Relaxed structures from a DFT study of these cases:
- H2O adsorbed on a full inhibitor layer of 1,3-dimethylimidazol-2-ylidene (bound by IMe → C5H7N2* + ½ H2; 3.8 per nm²) on bare Ru(0001)
- the reaction C5H7N2* + H2O → IMe + OH* at a full inhibitor layer of 1,3-dimethylimidazol-2-ylidene (bound by IMe → C5H7N2* + ½ H2; 3.8 per nm²) on bare Ru(0001)

They can include metastable forms and reference structures, such as a clean host or a free molecule. Learned potentials proposed many of the starting structures, and made any amorphous part.

A slab (C30H44N12ORu100), relaxed in r2SCAN+rVV10 with the first 50 atoms held:
187
Lattice="13.485 0 0 -6.7425 11.6784 0 0 0 27.5" pbc="T T F"
Ru 0 1.557 6
Ru 2.697 1.557 6
Ru 5.394 1.557 6
Ru 8.091 1.557 6
Ru 10.788 1.557 6
Ru -1.349 3.893 6
Ru 1.348 3.893 6
Ru 4.045 3.893 6
Ru 6.742 3.893 6
Ru 9.439 3.893 6
Ru -2.697 6.229 6
Ru 0 6.229 6
Ru 2.697 6.229 6
Ru 5.394 6.229 6
Ru 8.091 6.229 6
Ru -4.046 8.564 6
Ru -1.349 8.564 6
Ru 1.348 8.564 6
Ru 4.045 8.564 6
Ru 6.742 8.564 6
Ru -5.394 10.9 6
Ru -2.697 10.9 6
Ru 0 10.9 6
Ru 2.697 10.9 6
Ru 5.394 10.9 6
Ru 1.348 0.779 8.126
Ru 4.045 0.779 8.126
Ru 6.742 0.779 8.126
Ru 9.439 0.779 8.126
Ru 12.136 0.779 8.126
Ru 0 3.114 8.126
Ru 2.697 3.114 8.126
Ru 5.394 3.114 8.126
Ru 8.091 3.114 8.126
Ru 10.788 3.114 8.126
Ru -1.349 5.45 8.126
Ru 1.348 5.45 8.126
Ru 4.045 5.45 8.126
Ru 6.742 5.45 8.126
Ru 9.439 5.45 8.126
Ru -2.697 7.786 8.126
Ru 0 7.786 8.126
Ru 2.697 7.786 8.126
Ru 5.394 7.786 8.126
Ru 8.091 7.786 8.126
Ru -4.046 10.121 8.126
Ru -1.349 10.121 8.126
Ru 1.348 10.121 8.126
Ru 4.045 10.121 8.126
Ru 6.742 10.121 8.126
Ru 8.096 1.548 10.234
Ru 2.696 1.552 10.246
Ru 5.398 1.552 10.244
Ru 10.79 1.559 10.231
Ru 1.343 3.903 10.233
Ru 4.049 3.899 10.245
Ru 6.731 3.891 10.237
Ru 9.456 3.9 10.246
Ru -2.688 6.23 10.236
Ru 2.695 6.215 10.248
Ru 5.393 6.221 10.232
Ru 8.09 6.228 10.248
Ru 4.039 8.539 10.242
Ru -4.049 8.572 10.234
Ru -1.357 8.579 10.243
Ru 6.751 8.562 10.241
Ru -5.383 10.901 10.243
Ru -2.687 10.893 10.241
Ru 5.388 10.897 10.246
Ru 0 1.565 10.254
Ru -1.329 3.877 10.253
Ru -0.002 6.202 10.252
Ru 1.342 8.561 10.271
Ru 0.014 10.904 10.275
Ru 2.683 10.897 10.251
Ru 12.176 0.716 12.3
Ru 1.407 0.794 12.258
Ru 4.041 0.804 12.27
Ru 9.461 0.776 12.328
Ru 2.712 3.12 12.266
Ru 5.369 3.12 12.265
Ru 8.119 3.149 12.258
Ru 10.778 3.085 12.267
Ru 1.341 5.425 12.293
Ru 6.753 5.423 12.268
Ru 9.427 5.429 12.275
Ru 2.698 7.733 12.27
Ru 8.127 7.742 12.307
Ru -2.634 7.794 12.295
Ru -0.039 7.784 12.298
Ru 5.387 7.804 12.314
Ru 4.048 10.094 12.259
Ru 6.754 10.111 12.263
Ru 6.744 0.881 12.385
Ru -1.388 5.358 12.404
Ru -4.065 10.107 12.423
Ru 1.422 10.055 12.423
Ru -1.304 10.22 12.389
Ru 0.044 3.043 12.485
Ru 4.075 5.45 12.456
C -1.683 7.77 14.176
H -0.56 7.949 14.188
C 12.771 0.169 14.273
H 6.81 11.053 14.338
C 9.544 0.683 14.429
C 6.522 1.137 14.415
H 11.155 2.776 14.449
C -1.948 5.368 14.404
H 1.535 7.292 14.425
C 8.385 7.447 14.385
C 5.155 8.064 14.415
C -4.391 9.857 14.435
C 2.013 9.974 14.441
C 0.135 2.537 14.48
H 8.088 3.467 14.505
C 4.354 5.691 14.467
C -1.088 10.495 14.525
H 9.187 6.739 14.628
H 3.779 0.509 14.705
H 2.89 3.371 14.685
H 1.345 4.924 14.655
H 4.364 8.789 14.657
H 10.53 0.962 14.78
H 8.836 1.388 14.85
H 6.465 4.08 14.8
H 7.474 7.039 14.834
H -2.075 8.596 14.754
H 5.183 11.435 14.833
H 2.134 1.074 14.942
H 6.078 8.449 14.857
H -0.385 9.744 14.88
N -0.213 1.319 15.032
H 4.524 2.81 14.997
N -1.913 6.604 14.973
H -2.056 10.29 14.98
N 6.091 0.065 15.125
N 4.829 6.814 15.099
N -4.803 8.708 15.064
N 2.532 11.078 15.057
C 7.242 3.431 15.212
C 2.913 0.443 15.368
N 6.778 2.08 15.398
C 10.826 3.185 15.41
C 3.727 3.443 15.387
H 9.752 3.067 15.505
N -2.308 4.571 15.463
N 4.152 4.813 15.512
C 1.588 7.659 15.459
N 1.993 9.044 15.474
N -4.261 10.751 15.481
N 0.501 3.271 15.593
C 0.905 4.654 15.625
H 0.057 5.306 15.82
H 0.605 7.541 15.926
H 2.324 7.072 16.009
H 11.326 2.639 16.211
H 7.581 3.826 16.173
C -2.214 6.592 16.311
H 3.185 0.801 16.361
C -0.073 1.309 16.401
H 3.413 3.085 16.37
H 1.65 4.788 16.411
C -4.916 8.882 16.425
C 2.805 10.864 16.385
C 6.084 0.3 16.479
C 4.93 6.635 16.461
C -2.474 5.299 16.623
C 2.469 9.581 16.65
C 6.513 1.572 16.655
C 4.509 5.373 16.723
C -4.579 10.17 16.69
C 0.374 2.537 16.755
H -2.244 7.494 16.899
H 6.483 9.731 16.948
H 4.962 9.877 16.851
H 13.17 0.436 16.988
H 3.208 11.64 17.014
H 5.274 7.423 17.112
H 8.276 8.075 17.075
H -0.958 11.224 17.186
H 6.657 2.159 17.545
H -2.774 4.831 17.545
O 5.692 9.878 17.486
H 4.442 4.821 17.646
H 2.537 8.997 17.552
H -4.545 10.721 17.615
H 0.597 2.961 17.72

A slab (C30H44N12ORu100), relaxed in r2SCAN+rVV10 with the first 50 atoms held:
187
Lattice="13.485 0 0 -6.7425 11.6784 0 0 0 27.5" pbc="T T F"
Ru 0 1.557 6
Ru 2.697 1.557 6
Ru 5.394 1.557 6
Ru 8.091 1.557 6
Ru 10.788 1.557 6
Ru -1.349 3.893 6
Ru 1.348 3.893 6
Ru 4.045 3.893 6
Ru 6.742 3.893 6
Ru 9.439 3.893 6
Ru -2.697 6.229 6
Ru 0 6.229 6
Ru 2.697 6.229 6
Ru 5.394 6.229 6
Ru 8.091 6.229 6
Ru -4.046 8.564 6
Ru -1.349 8.564 6
Ru 1.348 8.564 6
Ru 4.045 8.564 6
Ru 6.742 8.564 6
Ru -5.394 10.9 6
Ru -2.697 10.9 6
Ru 0 10.9 6
Ru 2.697 10.9 6
Ru 5.394 10.9 6
Ru 1.348 0.779 8.126
Ru 4.045 0.779 8.126
Ru 6.742 0.779 8.126
Ru 9.439 0.779 8.126
Ru 12.136 0.779 8.126
Ru 0 3.114 8.126
Ru 2.697 3.114 8.126
Ru 5.394 3.114 8.126
Ru 8.091 3.114 8.126
Ru 10.788 3.114 8.126
Ru -1.349 5.45 8.126
Ru 1.348 5.45 8.126
Ru 4.045 5.45 8.126
Ru 6.742 5.45 8.126
Ru 9.439 5.45 8.126
Ru -2.697 7.786 8.126
Ru 0 7.786 8.126
Ru 2.697 7.786 8.126
Ru 5.394 7.786 8.126
Ru 8.091 7.786 8.126
Ru -4.046 10.121 8.126
Ru -1.349 10.121 8.126
Ru 1.348 10.121 8.126
Ru 4.045 10.121 8.126
Ru 6.742 10.121 8.126
Ru 8.096 1.548 10.235
Ru 2.696 1.554 10.244
Ru 5.398 1.554 10.244
Ru 10.788 1.559 10.231
Ru 1.343 3.903 10.233
Ru 4.05 3.9 10.246
Ru 6.73 3.893 10.238
Ru 9.455 3.9 10.247
Ru -2.688 6.228 10.237
Ru 2.696 6.214 10.248
Ru 5.395 6.22 10.231
Ru 8.091 6.227 10.249
Ru 4.039 8.539 10.24
Ru -4.048 8.571 10.234
Ru -1.358 8.577 10.243
Ru 6.753 8.561 10.242
Ru -5.381 10.901 10.243
Ru -2.685 10.893 10.241
Ru 5.389 10.898 10.244
Ru 0 1.566 10.254
Ru -1.33 3.876 10.254
Ru -0.002 6.202 10.253
Ru 1.34 8.56 10.272
Ru 0.013 10.904 10.275
Ru 2.681 10.898 10.253
Ru 12.175 0.715 12.295
Ru 1.407 0.798 12.255
Ru 4.043 0.806 12.27
Ru 9.463 0.772 12.33
Ru 2.713 3.123 12.266
Ru 5.37 3.122 12.267
Ru 8.116 3.15 12.261
Ru 10.777 3.083 12.268
Ru 1.341 5.425 12.294
Ru 6.755 5.426 12.271
Ru 9.427 5.43 12.276
Ru 2.697 7.731 12.269
Ru 8.125 7.749 12.314
Ru -2.64 7.789 12.295
Ru -0.039 7.783 12.297
Ru 5.387 7.809 12.307
Ru 4.045 10.093 12.257
Ru 6.755 10.116 12.262
Ru 6.743 0.875 12.382
Ru -1.388 5.358 12.408
Ru -4.062 10.114 12.413
Ru 1.415 10.052 12.42
Ru -1.303 10.212 12.387
Ru 0.045 3.043 12.484
Ru 4.078 5.455 12.465
C -1.736 7.759 14.196
H -0.622 7.942 14.214
C 12.789 0.142 14.253
H 6.82 11.017 14.315
C 9.566 0.65 14.429
C 6.536 1.098 14.414
H 11.195 2.748 14.434
C -1.96 5.351 14.404
H 1.454 7.285 14.429
C 8.344 7.52 14.407
C 5.129 8.119 14.394
C -4.397 9.913 14.434
C 2.012 9.951 14.44
C 0.156 2.514 14.469
H 8.12 3.402 14.481
C 4.358 5.731 14.469
C -1.085 10.464 14.524
H 4.326 8.832 14.625
H 3.826 0.524 14.655
H 2.938 3.397 14.714
H 1.343 4.91 14.664
H 9.147 6.816 14.66
H 10.551 0.935 14.777
H 6.513 4.042 14.81
H 7.422 7.118 14.839
H -2.149 8.577 14.771
H 5.207 11.414 14.827
H 2.213 1.157 14.947
H 8.854 1.346 14.859
H 6.034 8.525 14.854
H -0.4 9.699 14.883
N -0.173 1.284 15.011
H 4.579 2.857 15.022
N -1.962 6.584 14.982
H -2.06 10.278 14.971
N 6.114 0.024 15.124
N 4.812 6.871 15.088
N -4.855 8.789 15.075
N 2.568 11.04 15.051
C 7.287 3.378 15.206
C 2.977 0.491 15.344
N 6.804 2.036 15.395
C 10.855 3.146 15.397
C 3.774 3.482 15.414
H 9.784 3.004 15.492
N -2.31 4.538 15.458
N 4.18 4.858 15.527
C 1.539 7.648 15.462
N 1.985 9.02 15.471
N -4.248 10.817 15.465
N 0.52 3.241 15.59
C 0.906 4.63 15.632
H 0.049 5.27 15.829
H 2.271 7.037 15.991
H 0.565 7.556 15.953
H 11.365 2.606 16.197
H 7.654 3.759 16.16
H 3.301 0.829 16.328
C -2.28 6.558 16.316
C -0.02 1.264 16.377
H 3.471 3.125 16.4
H 1.648 4.768 16.42
C -4.982 8.989 16.432
C 2.859 10.814 16.373
C 6.126 0.254 16.48
C 4.92 6.707 16.45
C -2.507 5.256 16.62
C 2.493 9.542 16.64
C 6.558 1.525 16.654
C 0.415 2.492 16.744
C 4.531 5.437 16.73
C -4.6 10.265 16.679
H 8.593 5.929 16.831
H -2.337 7.455 16.91
H 13.266 0.375 16.951
H 7.077 5.884 17.024
H 3.292 11.579 16.993
H 5.241 7.512 17.092
H 8.168 8.206 17.093
H -0.907 11.175 17.187
H 6.724 2.11 17.543
H 10.676 4.778 17.537
O 7.912 5.809 17.507
H 2.564 8.948 17.535
H -4.55 10.829 17.594
H 0.647 2.906 17.711
H 4.478 4.898 17.661

A slab (C30H42N12Ru100), relaxed in r2SCAN+rVV10 with the first 50 atoms held:
184
Lattice="13.485 0 0 -6.7425 11.6784 0 0 0 27.5" pbc="T T F"
Ru 0 1.557 6
Ru 2.697 1.557 6
Ru 5.394 1.557 6
Ru 8.091 1.557 6
Ru 10.788 1.557 6
Ru -1.349 3.893 6
Ru 1.348 3.893 6
Ru 4.045 3.893 6
Ru 6.742 3.893 6
Ru 9.439 3.893 6
Ru -2.697 6.229 6
Ru 0 6.229 6
Ru 2.697 6.229 6
Ru 5.394 6.229 6
Ru 8.091 6.229 6
Ru -4.046 8.564 6
Ru -1.349 8.564 6
Ru 1.348 8.564 6
Ru 4.045 8.564 6
Ru 6.742 8.564 6
Ru -5.394 10.9 6
Ru -2.697 10.9 6
Ru 0 10.9 6
Ru 2.697 10.9 6
Ru 5.394 10.9 6
Ru 1.348 0.779 8.126
Ru 4.045 0.779 8.126
Ru 6.742 0.779 8.126
Ru 9.439 0.779 8.126
Ru 12.136 0.779 8.126
Ru 0 3.114 8.126
Ru 2.697 3.114 8.126
Ru 5.394 3.114 8.126
Ru 8.091 3.114 8.126
Ru 10.788 3.114 8.126
Ru -1.349 5.45 8.126
Ru 1.348 5.45 8.126
Ru 4.045 5.45 8.126
Ru 6.742 5.45 8.126
Ru 9.439 5.45 8.126
Ru -2.697 7.786 8.126
Ru 0 7.786 8.126
Ru 2.697 7.786 8.126
Ru 5.394 7.786 8.126
Ru 8.091 7.786 8.126
Ru -4.046 10.121 8.126
Ru -1.349 10.121 8.126
Ru 1.348 10.121 8.126
Ru 4.045 10.121 8.126
Ru 6.742 10.121 8.126
Ru 8.096 1.548 10.234
Ru 2.697 1.553 10.245
Ru 5.398 1.553 10.244
Ru 10.789 1.559 10.23
Ru 1.343 3.903 10.232
Ru 4.049 3.899 10.245
Ru 6.731 3.891 10.238
Ru 9.455 3.9 10.246
Ru -2.687 6.228 10.236
Ru 2.695 6.215 10.247
Ru 5.394 6.22 10.231
Ru 8.091 6.228 10.248
Ru 4.038 8.538 10.241
Ru -4.049 8.571 10.233
Ru -1.356 8.579 10.244
Ru 6.752 8.563 10.242
Ru -5.382 10.901 10.244
Ru -2.686 10.893 10.241
Ru 5.388 10.895 10.245
Ru 0 1.565 10.253
Ru -1.329 3.878 10.253
Ru -0.002 6.203 10.254
Ru 1.34 8.56 10.274
Ru 0.014 10.905 10.275
Ru 2.681 10.898 10.253
Ru 12.174 0.713 12.295
Ru 1.408 0.797 12.256
Ru 4.042 0.805 12.27
Ru 9.464 0.775 12.33
Ru 2.714 3.122 12.266
Ru 5.368 3.121 12.266
Ru 8.12 3.149 12.259
Ru 10.775 3.085 12.267
Ru 1.341 5.424 12.294
Ru 6.754 5.424 12.269
Ru 9.427 5.43 12.275
Ru 2.697 7.731 12.27
Ru 8.126 7.745 12.309
Ru -2.639 7.792 12.295
Ru -0.04 7.784 12.301
Ru 5.387 7.806 12.31
Ru 4.046 10.092 12.258
Ru 6.754 10.115 12.264
Ru 6.745 0.88 12.384
Ru -1.388 5.357 12.408
Ru -4.063 10.11 12.418
Ru 1.417 10.054 12.422
Ru -1.302 10.218 12.389
Ru 0.044 3.041 12.485
Ru 4.077 5.453 12.458
C -1.707 7.765 14.184
H -0.586 7.94 14.197
C 12.781 0.14 14.254
H 6.816 11.017 14.315
C 9.565 0.659 14.431
C 6.536 1.123 14.417
C -1.956 5.361 14.407
H 1.479 7.288 14.424
C 8.359 7.477 14.394
C 5.144 8.091 14.403
C -4.394 9.879 14.436
C 2.025 9.954 14.439
C 0.145 2.514 14.471
H 11.176 2.765 14.451
H 8.109 3.451 14.507
C 4.353 5.71 14.468
C -1.076 10.482 14.527
H 9.162 6.775 14.647
H 4.349 8.81 14.642
H 3.807 0.502 14.679
H 2.917 3.379 14.696
H 1.35 4.902 14.665
H 10.547 0.953 14.781
H 6.484 4.064 14.798
H 7.445 7.07 14.837
H -2.105 8.59 14.76
H 5.199 11.409 14.826
H 8.846 1.349 14.859
H 6.056 8.486 14.857
H -0.382 9.723 14.883
H 2.187 1.113 14.964
N -0.187 1.285 15.013
H 4.553 2.833 15.017
N -1.938 6.597 14.977
H -2.047 10.287 14.98
N 2.576 11.046 15.05
N 6.117 0.047 15.127
N 4.821 6.842 15.091
N -4.839 8.745 15.067
C 7.261 3.416 15.212
C 2.957 0.456 15.364
N 6.796 2.065 15.4
C 10.846 3.168 15.415
C 3.749 3.462 15.402
H 9.774 3.03 15.517
N -2.311 4.558 15.466
N 4.162 4.836 15.52
C 1.561 7.648 15.458
N 2.003 9.022 15.469
N -4.252 10.775 15.477
N 0.511 3.241 15.591
C 0.904 4.628 15.631
H 0.049 5.273 15.818
H 0.587 7.552 15.947
H 2.295 7.039 15.988
H 11.36 2.628 16.213
H 7.6 3.813 16.172
C -2.246 6.582 16.314
H 3.27 0.796 16.351
C -0.033 1.264 16.378
H 3.436 3.105 16.386
H 1.64 4.764 16.424
C -4.967 8.931 16.424
C 2.872 10.819 16.372
C 6.124 0.277 16.481
C 4.922 6.671 16.452
C -2.491 5.285 16.625
C 2.512 9.545 16.637
C 6.548 1.55 16.657
C 0.403 2.493 16.745
C 4.514 5.408 16.726
C -4.6 10.209 16.686
H -2.295 7.484 16.9
H 13.252 0.376 16.953
H 3.307 11.585 16.991
H 5.266 7.464 17.094
H 8.186 8.138 17.071
H -0.908 11.196 17.188
H 6.702 2.135 17.548
H 10.691 4.815 17.545
H 2.586 8.951 17.533
H -4.557 10.766 17.606
H 0.637 2.906 17.712
H 4.455 4.863 17.654

A slab (C25H36N10ORu100), relaxed in r2SCAN+rVV10 with the first 50 atoms held:
172
Lattice="13.485 0 0 -6.7425 11.6784 0 0 0 27.5" pbc="T T F"
Ru 0 1.557 6
Ru 2.697 1.557 6
Ru 5.394 1.557 6
Ru 8.091 1.557 6
Ru 10.788 1.557 6
Ru -1.349 3.893 6
Ru 1.348 3.893 6
Ru 4.045 3.893 6
Ru 6.742 3.893 6
Ru 9.439 3.893 6
Ru -2.697 6.229 6
Ru 0 6.229 6
Ru 2.697 6.229 6
Ru 5.394 6.229 6
Ru 8.091 6.229 6
Ru -4.046 8.564 6
Ru -1.349 8.564 6
Ru 1.348 8.564 6
Ru 4.045 8.564 6
Ru 6.742 8.564 6
Ru -5.394 10.9 6
Ru -2.697 10.9 6
Ru 0 10.9 6
Ru 2.697 10.9 6
Ru 5.394 10.9 6
Ru 1.348 0.779 8.126
Ru 4.045 0.779 8.126
Ru 6.742 0.779 8.126
Ru 9.439 0.779 8.126
Ru 12.136 0.779 8.126
Ru 0 3.114 8.126
Ru 2.697 3.114 8.126
Ru 5.394 3.114 8.126
Ru 8.091 3.114 8.126
Ru 10.788 3.114 8.126
Ru -1.349 5.45 8.126
Ru 1.348 5.45 8.126
Ru 4.045 5.45 8.126
Ru 6.742 5.45 8.126
Ru 9.439 5.45 8.126
Ru -2.697 7.786 8.126
Ru 0 7.786 8.126
Ru 2.697 7.786 8.126
Ru 5.394 7.786 8.126
Ru 8.091 7.786 8.126
Ru -4.046 10.121 8.126
Ru -1.349 10.121 8.126
Ru 1.348 10.121 8.126
Ru 4.045 10.121 8.126
Ru 6.742 10.121 8.126
Ru -0.002 1.56 10.244
Ru 2.697 1.553 10.249
Ru 5.407 1.557 10.248
Ru 10.781 1.553 10.227
Ru 1.346 3.896 10.234
Ru 4.052 3.897 10.248
Ru 6.741 3.88 10.236
Ru 9.449 3.898 10.235
Ru -2.681 6.236 10.249
Ru -0.001 6.204 10.245
Ru 2.695 6.218 10.245
Ru 5.387 6.227 10.245
Ru 8.103 6.25 10.244
Ru 4.042 8.545 10.245
Ru -4.054 8.564 10.216
Ru -1.357 8.563 10.239
Ru -2.682 10.894 10.238
Ru 5.39 10.895 10.238
Ru 8.089 1.552 10.276
Ru -1.328 3.878 10.252
Ru 1.336 8.558 10.276
Ru 6.75 8.559 10.262
Ru -5.379 10.9 10.259
Ru 0.016 10.916 10.276
Ru 2.68 10.897 10.253
Ru 6.732 5.473 12.248
Ru 9.445 0.748 12.336
Ru 12.171 0.705 12.289
Ru 1.424 0.769 12.27
Ru 4.023 0.794 12.274
Ru 2.718 3.119 12.269
Ru 5.386 3.123 12.273
Ru 10.815 3.053 12.256
Ru 8.135 3.188 12.309
Ru 1.337 5.425 12.288
Ru 9.417 5.46 12.277
Ru 2.695 7.733 12.276
Ru -2.677 7.774 12.336
Ru -0.044 7.773 12.293
Ru 5.398 7.8 12.337
Ru 8.13 7.802 12.295
Ru -4.038 10.117 12.281
Ru 4.036 10.096 12.268
Ru 6.773 10.122 12.301
Ru -1.358 10.19 12.329
Ru 6.71 0.866 12.441
Ru -1.358 5.344 12.389
Ru 4.07 5.451 12.434
Ru 1.395 10.041 12.417
Ru 0.054 3.03 12.476
O 8.786 4.539 14.019
C 12.835 0.058 14.204
H 11.371 2.614 14.335
C -1.833 7.671 14.255
H -0.738 7.918 14.275
H 6.784 10.84 14.275
C 9.433 0.624 14.443
C 0.254 2.416 14.434
H 8.11 5.115 14.407
C -1.882 5.249 14.396
C 4.356 5.638 14.448
H 1.377 7.261 14.396
C 1.891 9.922 14.447
C -1.506 10.418 14.426
C 6.261 1.001 14.509
C 5.322 7.957 14.461
H 2.805 3.336 14.612
H 6.663 3.67 14.63
H 1.244 4.886 14.679
H -2.539 10.218 14.739
H 10.422 0.878 14.81
H 8.725 1.351 14.834
H 4.459 2.79 14.797
H 6.33 8.15 14.846
H 4.679 8.785 14.798
H 5.23 11.432 14.81
N 0.014 1.146 14.935
H -2.312 8.438 14.85
H -0.847 9.665 14.853
N -1.994 6.459 14.994
N 4.842 6.736 15.11
N 2.387 11.029 15.073
N -1.129 11.638 15.09
H 9.888 2.902 15.284
C 10.967 3.001 15.283
C 3.676 3.38 15.273
N -2.179 4.382 15.414
C 1.478 7.596 15.437
N 4.093 4.745 15.464
N 1.856 8.989 15.472
N 6.461 1.851 15.587
N 0.605 3.122 15.57
C 6.953 3.201 15.575
H 8.035 3.239 15.664
C 0.914 4.529 15.663
H 2.257 7.004 15.92
H 0.042 5.101 15.973
H 0.527 7.441 15.955
H 11.41 2.42 16.095
H 3.418 2.937 16.237
C 0.238 1.081 16.29
C -2.338 6.372 16.32
C 5.433 0.119 16.441
H 6.5 3.749 16.401
H 1.711 4.672 16.391
C 2.633 10.812 16.407
C 4.861 6.537 16.472
C -2.465 5.051 16.585
C 0.602 2.32 16.692
C 4.39 5.286 16.699
C 2.302 9.527 16.659
H 0.107 0.164 16.838
C 5.97 1.315 16.757
H -2.47 7.245 16.936
H -1.793 11.045 17.039
H 3.024 11.588 17.042
H 5.209 7.299 17.148
H 10.732 4.523 17.478
H 4.255 4.732 17.612
H 2.354 8.938 17.558
H 6.039 1.845 17.691
H 0.858 2.706 17.665

A slab (C25H36N10ORu100), relaxed in r2SCAN+rVV10 with the first 50 atoms held:
172
Lattice="13.485 0 0 -6.7425 11.6784 0 0 0 27.5" pbc="T T F"
Ru 0 1.557 6
Ru 2.697 1.557 6
Ru 5.394 1.557 6
Ru 8.091 1.557 6
Ru 10.788 1.557 6
Ru -1.348 3.893 6
Ru 1.348 3.893 6
Ru 4.045 3.893 6
Ru 6.742 3.893 6
Ru 9.44 3.893 6
Ru -2.697 6.228 6
Ru 0 6.228 6
Ru 2.697 6.228 6
Ru 5.394 6.228 6
Ru 8.091 6.228 6
Ru -4.045 8.564 6
Ru -1.348 8.564 6
Ru 1.348 8.564 6
Ru 4.045 8.564 6
Ru 6.742 8.564 6
Ru -5.394 10.9 6
Ru -2.697 10.9 6
Ru 0 10.9 6
Ru 2.697 10.9 6
Ru 5.394 10.9 6
Ru 1.348 0.779 8.126
Ru 4.045 0.779 8.126
Ru 6.742 0.779 8.126
Ru 9.44 0.779 8.126
Ru 12.136 0.779 8.126
Ru 0 3.114 8.126
Ru 2.697 3.114 8.126
Ru 5.394 3.114 8.126
Ru 8.091 3.114 8.126
Ru 10.788 3.114 8.126
Ru -1.348 5.45 8.126
Ru 1.348 5.45 8.126
Ru 4.045 5.45 8.126
Ru 6.742 5.45 8.126
Ru 9.44 5.45 8.126
Ru -2.697 7.786 8.126
Ru 0 7.786 8.126
Ru 2.697 7.786 8.126
Ru 5.394 7.786 8.126
Ru 8.091 7.786 8.126
Ru -4.045 10.121 8.126
Ru -1.348 10.121 8.126
Ru 1.348 10.121 8.126
Ru 4.045 10.121 8.126
Ru 6.742 10.121 8.126
Ru 8.099 1.546 10.238
Ru -0.005 1.564 10.242
Ru 2.698 1.558 10.246
Ru 5.403 1.555 10.235
Ru 10.786 1.565 10.231
Ru 1.342 3.898 10.233
Ru 4.048 3.893 10.245
Ru 6.726 3.895 10.239
Ru 2.694 6.219 10.249
Ru 8.095 6.23 10.225
Ru 4.037 8.546 10.238
Ru -4.044 8.567 10.244
Ru -1.337 8.566 10.233
Ru -2.681 10.892 10.243
Ru 5.391 10.897 10.241
Ru -1.336 3.89 10.261
Ru 9.458 3.899 10.255
Ru -2.682 6.215 10.27
Ru -0.013 6.202 10.26
Ru 5.387 6.221 10.258
Ru 1.341 8.559 10.261
Ru 6.751 8.564 10.271
Ru -5.378 10.902 10.259
Ru 0.01 10.908 10.264
Ru 2.681 10.904 10.252
Ru 12.175 0.711 12.291
Ru 1.421 0.79 12.268
Ru 4.027 0.792 12.271
Ru 9.471 0.764 12.341
Ru 2.716 3.113 12.267
Ru 5.381 3.122 12.263
Ru 8.116 3.109 12.261
Ru 10.78 3.09 12.274
Ru 1.323 5.436 12.296
Ru 6.759 5.451 12.293
Ru 9.406 5.461 12.313
Ru 2.684 7.739 12.274
Ru -2.67 7.82 12.308
Ru -0.004 7.756 12.278
Ru 5.359 7.812 12.32
Ru 8.101 7.787 12.306
Ru -4.045 10.135 12.281
Ru 4.036 10.095 12.262
Ru 6.774 10.135 12.302
Ru 6.739 0.852 12.368
Ru 0.039 3.049 12.447
Ru 4.056 5.441 12.435
Ru 1.377 10.051 12.394
Ru -1.346 10.189 12.356
Ru -1.411 5.407 12.486
O 8.042 6.255 13.869
C 12.903 0.056 14.195
H 6.863 10.843 14.256
C 9.587 0.55 14.438
C 6.454 1.048 14.388
C 0.294 2.426 14.381
H 11.365 2.718 14.396
C -2.258 5.4 14.441
C 4.363 5.611 14.45
H 0.765 7.447 14.389
C -2.632 7.856 14.408
C 5.262 7.956 14.444
C 1.849 9.926 14.416
H 8.243 3.189 14.467
C -1.405 10.505 14.478
H 2.934 3.234 14.637
H 1.572 4.861 14.683
H -1.708 8.312 14.744
H 10.582 0.792 14.796
H 4.601 2.744 14.84
H 6.693 3.989 14.817
H 8.086 6.266 14.833
H 6.268 8.183 14.816
H -3.468 8.438 14.81
H 4.598 8.763 14.787
H 5.323 11.422 14.829
N 0.095 1.155 14.899
H 8.895 1.263 14.878
H -0.756 9.731 14.893
H -2.42 10.347 14.854
N -2.677 6.56 15.035
N 2.521 10.942 15.034
N 5.805 0.07 15.073
N 4.832 6.721 15.101
C 7.406 3.249 15.189
C 3.799 3.321 15.302
N 6.793 1.956 15.374
C 11.046 3.043 15.394
H -0.002 5.126 15.442
C 1.031 7.724 15.418
N 1.691 9.006 15.438
N 0.684 3.147 15.49
N -2.474 4.476 15.457
C 0.93 4.568 15.527
N 4.175 4.702 15.471
H 10.053 2.659 15.603
H 1.724 6.966 15.786
H 0.13 7.741 16.039
H 11.745 2.637 16.128
H 7.824 3.583 16.142
C 0.388 1.106 16.243
H 3.55 2.892 16.273
C -3.124 6.381 16.317
C 5.741 0.338 16.42
C 2.773 10.674 16.359
H 1.436 4.806 16.465
C 4.926 6.511 16.458
C 6.36 1.526 16.614
C 0.751 2.355 16.617
C 10.484 5.061 16.585
C 2.254 9.453 16.614
C 4.518 5.24 16.694
H 0.306 0.192 16.805
H -3.476 7.205 16.913
H 3.29 11.376 16.989
H 5.269 7.283 17.126
H -1.466 11.336 17.112
H 6.525 2.108 17.505
H 10.234 4.48 17.457
H 2.24 8.855 17.509
H 1.048 2.75 17.574
H 4.448 4.671 17.606
